First-principles data

formula; space group; theory; result
RhFe2Cl8; Cm; r2SCAN+U+rVV10; maximum spin moment within an atomic sphere 3.84 Bohr magnetons
Am2LaN3; C2/m; r2SCAN meta-GGA; calculated band gap in the presence of spin-orbit coupling 0.00 eV
Pd3CuF9; Cc; HSE06 hybrid DFT; calculated minimum direct band gap 2.52 eV
Mg15Sc4Y; P4/mmm; r2SCAN meta-GGA; total magnetic moment per atom 0.00 μ_B/atom